r²SCAN gives Hg3SSe2 (010) in Cc, monoclinic (d_slab = 19.3 Å) an electron affinity (EA) of 5.3 eV.